* gas-phase ligand exchange Pt(MeCp)(CH3)3 + AlH3 → PtH(CH3)3 + AlH2(MeCp): r2SCAN-D4//ωB97X-D3(BJ) (remark: not checked against measurements; a species has a lower, rearranged form) 298 K reaction enthalpy 69.8 kJ mol⁻¹